Simulation summary

DFT-HSE06 predicts that NdZnSbO in P4/nmm (remark: 4f levels left out) has a theoretical band gap of 0.8 eV.

DFT-r2SCAN predicts that K3Tb(PO4)2 in P2_1/m has a formation energy of -2.8 eV/atom.

DFT-r2SCAN predicts that Ni5Si3 in P6_3/mcm has a magnetization M of 0.0 Bohr magnetons per atom.

Boltzmann equation in r²SCAN, with Ca's mass set to 87.6 gives Li4Ca2MgSi2N6 in C2/m (temperature: 300, mass of: Ca, mass: 87.6) an off-diagonal share of the phonon thermal conductivity at room temperature from r2SCAN Boltzmann transport with one atomic species assigned a different mass of 7.00 %, a r2SCAN BTE 4ph share of heat-carrying phonon scattering at room temperature with mass substitution on one element of 7.0 %, a phonon MFP at 50% κL accumulation at room temperature from the r2SCAN BTE with the atomic mass of one element modified of 36.9 nm, a r2SCAN phonon thermal conductivity in the a direction at room temperature from Boltzmann transport theory with one element's mass artificially altered of 6.41 W/mK, a b-axis lattice thermal conductivity at room temperature (BTE, r2SCAN) with the atomic mass of one element changed of 5.60 W/mK and a κph ∥ c (300 K, phonon BTE, DFT-r2SCAN, modified mass for one element) of 6.03 W/mK.

DFT-r2SCAN gives a Zr2TiN2(101) slab in C2/m an electron work function of 2.6 eV.

DFT-r2SCAN gives a ScCrC2(111) slab in Pmmn an electron work function of 2.7 eV.

DFT-r2SCAN predicts that Mg4CdS5 in I-4m2 has a BTE-calculated LTC along the a axis at room temperature using r2SCAN of 15.20 W/mK, a κ_lat,b (300 K, BTE, r2SCAN) of 15.20 W/mK, a lattice contribution to the c-axis thermal conductivity at room temperature from Boltzmann transport theory at the r2SCAN level of 5.96 W/mK, a phonon mean free path at 50% cumulative lattice thermal conductivity at room temperature (BTE, r2SCAN) of 37.5 nm, an isotopically pure average lattice thermal conductivity at room temperature (r2SCAN, BTE) of 12.62 W/mK and a four-phonon contribution to the total scattering rate of heat-carrying phonons at room temperature (BTE, r2SCAN) of 12.2 %.

DFT-r2SCAN gives a post-spinel NaRu2O4(100) slab a surface formation energy of 1.1 J m-2.

When GaP0.5As0.5 (alloy, F-43m) is measured, the thermal conductivity is 0.14 W/(cm K) (polycrystal, 273 K, Te-, Se- or Si-doped, n = 2-4e18 cm-3). Boltzmann equation in r²SCAN+rVV10 predicts that CuPt-ordered Ga2AsP in R3m has a ratio of coherence conductivity κc to total lattice thermal conductivity κL at room temperature (BTE with the r2SCAN functional) of 0.00 %, a highest-to-lowest directional ratio of lattice thermal conductivity κl at room temperature obtained by solving the BTE with r2SCAN force constants of 1.10, a r2SCAN BTE phonon thermal conductivity κph in the direction of poorest heat conduction at room temperature of 40.42 W/mK, an average relative linewidth ⟨Γ/ω⟩ at room temperature from the r2SCAN phonon Boltzmann equation of 0.60 % and an average κ_lat (r2SCAN+vdW, 300 K) of 42.98 W/mK.

r²SCANh predicts that GaTiTaO6 in P4_2nm (remark: without LO-TO splitting) has a highest-frequency Γ mode without LO–TO splitting of 865 cm-1.

strained cells' levels (r²SCAN, without spin-orbit coupling) predicts that Rb2ZrTe3 in P21/c has a deformation potential constant E1 for electrons of 1.8 eV.

DFT-r2SCAN gives La4Cu2F in I4/mmm a B0 of 53 GPa.

PBEsol, with the gap widened to HSE06's predicts that bismuth scandium oxide in R3c has a high-frequency dielectric constant with the band gap corrected to the HSE06 value of 5.0 and a static dielectric constant with the band gap corrected to the HSE06 value of 23.6.

r²SCAN+rVV10, from the Fermi surface predicts that Rb2HgAsI6 in Fm-3m has a mean free-carrier plasma frequency ωpl of 2.77 eV.

r²SCAN+rVV10 gives SrY2O2 in I4/mmm a minimum plasma energy over polarizations of 0.57 eV, a second-largest principal plasma energy ħω_p as a fraction of the largest of 1, a flat-surface absorptance averaged over the solar spectrum of 56 %, a visible light transmission (VLT) at 10 nm film thickness of 67 %, a quasi-static Q_LSPR (−ε1/ε2) at 1550 nm of 0.84 and an optical reflectance for 1550 nm light of 59 %.

DFT-PBEsol predicts that CsSrHg4 in P6/mmm has a logarithmic average phonon frequency ω_log of 4.3 meV, a London penetration depth λL in the clean limit of 74 nm, an intrinsic coherence length ξ0 of 840 nm and a λ⟨ω²⟩ of 19 meV².